DFT results

Formula & Symmetry & Case & Theory & Remark & Result \\
\hline
YAlWO6 & P-31c & at 600 K & DFT (r2SCAN) & - & κ$_{ph}$ 3.4 W/m·K; κ$_L$ (isotopically pure) 3.4 W/m·K; κ$_{lat}$ (grain size 100 nm) 2.8 W/m·K; thermal diffusivity of the lattice 1.1 mm²/s; heat capacity at constant volume (C$_v$) 3.21 MJ/(m³ K); anharmonic linewidth/frequency (heat-capacity-weighted, %) 4.5 \\
K$_2$CuP & Cmcm & - & r2SCAN+rVV10 & without LO-TO splitting & maximum zone-center phonon frequency (no LO-TO splitting) 356 cm^-1 \\
ZrNF & P2$_1$/c & - & DFT (r2SCAN) & - & Zr-projected mean phonon frequency 227 cm^-1; N-projected mean phonon frequency 559 cm^-1; F-projected mean phonon frequency 262 cm^-1 \\
SnTaF$_7$ & P2$_1$/m & n-type carriers & r2SCAN with spin–orbit coupling & The electrons are so heavy that they may hop rather than move in bands, which the calculation assumes & S at carrier concentration 1e+18 cm⁻³ and T = 900 K -819 μV K⁻¹; S at carrier concentration 1e+19 cm⁻³ and T = 900 K -621 μV K⁻¹; S at carrier concentration 1e+20 cm⁻³ and T = 900 K -422 μV K⁻¹; S at carrier concentration 1e+21 cm⁻³ and T = 900 K -226 μV K⁻¹ \\
Sr$_3$LaP$_3$ & P2$_1$3 & - & HSE06 with spin–orbit coupling & - & 900 K conductivity-to-relaxation-time ratio (undoped) 0.00013 ×10¹⁸ per Ω m s \\
GaGeO$_3$ & P$\bar{3}$1m & - & DFT (r2SCAN) & - & strongest IR peak position 639 cm^-1; absolute infrared intensity of the most intense band 1232 km/mol; total IR intensity 3574 km/mol; highest infrared-active longitudinal optical mode frequency 785 cm^-1 \\
Cu$_2$Sb & P4/nmm & - & DFT (r2SCAN) & - & phonon energy ħω below which 50% of the resistivity ρ(77 K) arises 11 meV \\
BaBi$_4$O$_6$Br$_2$ & I4/mmm & - & r2SCAN with spin–orbit coupling & The undoped crystal's own electrons and holes change the coefficient by 10 μV/K or more up to 10²¹ per cm³ at 300 K, up to 10²¹ at 600 K and up to 10²¹ at 900 K, and the second set's often at heavier doping and lower temperature too. Those values, of which some even have their sign reversed, hang on the overlap, and on giving electrons and holes the same relaxation time. r2SCAN can close a real gap. HSE06 gives these bands a gap of 0.05 eV & 300 K conductivity-to-relaxation-time ratio (undoped) 23 ×10¹⁸ per Ω m s; 600 K conductivity-to-relaxation-time ratio (undoped) 24 ×10¹⁸ per Ω m s; 900 K conductivity-to-relaxation-time ratio (undoped) 26 ×10¹⁸ per Ω m s \\
Ba$_4$PdO$_6$ & R$\bar{3}$c & - & DFT (r2SCAN) & - & cell volume per atom 17 Å3/atom \\
Ag$_3$TaSe$_4$ & P$\bar{4}$3m & - & r2SCAN+rVV10 and r2SCAN & - & maximum thickness-shear electromechanical coupling coefficient k² 1.3 %; largest effective transverse piezoelectric coefficient of a clamped film 0.10 C/m2; max. energy harvesting FoM 0.2 GPa \\
ZnIn$_2$SnSb$_4$ & I$\bar{4}$2m & - & r2SCAN+rVV10 & - & u$_{rms}$,∥c(Zn, 298 K) 0.130 Å; square root of the mean-square displacement (MSD) of Zn along an axis normal to c at 298 K 0.131 Å; u$_{rms}$,∥c(In, 298 K) 0.123 Å; square root of the mean-square displacement (MSD) of In along an axis normal to c at 298 K 0.124 Å; u$_{rms}$,∥c(Sn, 298 K) 0.113 Å; square root of the mean-square displacement (MSD) of Sn along an axis normal to c at 298 K 0.114 Å \\
Pr$_3$UO$_6$Cl$_3$ & P6$_3$/m & at 600 K & DFT (r2SCAN) & - & phonon frequency below which 50% of the heat is carried for a grain size of 100 nm 50 cm^-1; phonon frequency below which 90% of the heat is carried for a grain size of 100 nm 437 cm^-1 \\